Calculated properties

Within HSE06, the (010) surface of BaScAuSe3 (P21/m) (8.1 Å film) is found to have an ionization energy of 5.36 eV. Within rev-vdW-DF2, a Nb-on-Ta substitution (Nb_Ta) in S₂TaTe₂W (P-6m2) (11.1% Nb doping) (remark: doubtful: the cells may differ in a second way, such as a distortion that only some of them made, so their differences needn't come from the stated change) is found to have a density of states within about 0.4 eV of the Fermi level of 0.618 states/eV per atom. An In-on-Mg substitution (In_Mg) in Au₂MgSc₃ (Pmc2₁) (1 of 4 replaced) was studied in mBEEF (remark: doubtful: it includes the strain energy of another functional's geometry), where its substitution energy equals -0.19 eV. A neutral vacant Sn site (Va_Sn) (site 1 of 2) in Nb₁₂PtSn₃ (Pmmm) (simulation box of 32 atoms) was studied in r2SCAN, where its density of states within about 0.4 eV of the Fermi level equals 1.058 states/eV per atom. The (010) surface of Cd3ZnS3Te (Cm) (8.3 Å film) was studied in HSE06, where its electron affinity equals 3.68 eV. Within HSEsol, a (10-10)-oriented Co₂Ga₃RhZr₃ surface (P-62m) (film thickness 6.0 Å) (remark: doubtful: it includes the strain energy of another functional's geometry) is found to have a surface energy of 2.49 J/m². W substituting for Ta in TaRh (P21/m) (1 in 16) was studied in PBEsol+DMFT, where its largest lasting moment of a d shell in the paramagnet equals 0.055 μB and its largest instantaneous moment of a d shell equals 1.263 μB. Within r2SCAN+D3(BJ), Mo₂S₂SeTe (C2/m) is found to have a volume of 20.7 Å³ per atom. A neutral C interstitial in Pd5Au (C2/m) (36-atom cell, Au-rich) was studied in HSE06 (remark: doubtful: it includes the strain energy of another functional's geometry), where its formation energy equals 0.14 eV. A neutral Mg antisite on the Ni site (Mg_Ni) in MgNiY₂ (P4/mmm) (simulation box of 32 atoms) was studied in r2SCAN, where its density of states within about 0.4 eV of the Fermi level equals 0.702 states/eV per atom. Within PBEsol, InAg6Al (P4/mmm) is found to have a computed band gap of 0.00 eV. Within r2SCAN+rVV10, a Bi-on-Sb substitution (Bi_Sb) in Sb₂Sn₂Te₅ (P-3m1) (1 of 8 replaced) is found to have a lattice constant a of 4.377 Å, a lattice constant c of 17.70 Å, a mean distance from the doped site to its 6 nearest neighbours of 3.158 Å and a change in volume per atom of 0.549 %. Within r2SCAN, a neutral interstitial O atom (Oᵢ) in Cu₂Rh₃Y (P6/mmm) (pure-element reservoirs, 36-atom supercell) is found to have a formation energy of -2.04 eV. Cu₂HfSc₃ (P4/mmm) was studied in r2SCAN+SOC, where its density of states within about 0.4 eV of the Fermi level equals 0.904 states/eV per atom. Within PBEsol, a (100)-oriented BeCdSe₂ surface (Pmn2₁) (film thickness 5.8 Å) is found to have an ionization energy of 5.94 eV. Within HISS, a (110) film of PdAuIn2 (about 12 Å thick, with Ag for the outermost In) is found to have a work function of 4.70 eV.